[PET-OMat-S (machine-learned potential)] Sc₉SbGe₆ (P6̄), closely spaced impurity pair: pair binding energy (negative = bound) = 0.522 eV
[r2SCANh] Na4Ca2Ge2ICl11 (P1), far pair (remark: doubtful: it includes the strain energy of another functional's geometry): pair binding energy (negative = bound) = 0.138 eV
[r2SCAN+SOC] Ti₇PtC₅ (Cm), dopants on mutually distant sites (remark: doubtful: it includes the strain energy of another functional's geometry): pair binding energy (negative = bound) = 1.063 eV
[PET-OMat-S (machine-learned potential)] Si₆Ge₅S (Pm), middle pair: pair binding energy (negative = bound) = 0.166 eV